When an O atom (bonded to 3 In and 1 Ga; 2.89 Å from the defect) at interstitial H (charge -1; as H on metal; nearest metals Zn at 1.8 Å, In at 1.8 Å, Ga at 2.3 Å, Zn at 2.6 Å and In at 3.5 Å) in amorphous In-Ga-Zn oxide (In:Ga:Zn = 3:1:2) is calculated with HSE06 on r²SCAN geometries (remark: such values missed their lab check; a learned potential made the glass; usually not the lowest form at this charge; the sign means little, as η is near 1), the quadrupole coupling C_Q of ¹⁷O is 1.98 MHz. When one Kr atom in amorphous phase of Al₂O₃ (closest guest–host pair Kr···O at 2.44 Å, in one cell's bottleneck, bounded by a ring of 5 Al plus 5 O and centred 1.22 Å from the nearest atom of the glass without the guest) is calculated with rev-vdW-DF2 on r²SCAN+rVV10 geometries (remark: not checked against measurements; a learned potential made the glass; bonds of the glass change), the barrier to permeation (highest point of the easiest path through the glass, relative to the free gas) is 5.53 eV and the barrier to diffusion (highest point of the easiest path through the glass, relative to the lowest site) is 3.35 eV. We ran r²SCAN+rVV10 on a 5-layer stack of BN in Ab Ca Ac Ca Ac stacking (registry given bottom first, anions in caps) (remark: not checked against measurements) and found that its valence band maximum relative to the vacuum above (at 0.93 of the way from Γ to K) is -6.087 eV, its share of the valence band maximum on layer 1 from the bottom is 1 %, its share of the valence band maximum on layer 2 from the bottom is 11 %, its share of the valence band maximum on layer 3 from the bottom is 27 %, its share of the valence band maximum on layer 4 from the bottom is 37 % and its share of the valence band maximum on layer 5 from the bottom is 24 %. When the aqueous conversion of [Zn(C2H3O3)(H2O)4]⁺ (octahedral, singlet, ligand bound by 1 alcohol OH and 1 carboxyl O, protonated at coordinated alcohol O) to [Zn(C2H3O3)(H2O)5]⁺ (octahedral, singlet, ligand bound by 1 carboxyl O, protonated at alcohol O) (balanced by liquid water; ligand, in any protonation state: glycolate) is calculated with LC-ωPBE-D3(BJ)/SMD//B3LYP-D4 with no outer waters (remark: not checked against measurements), the standard Gibbs energy change at 25 °C is 9.2 kJ/mol.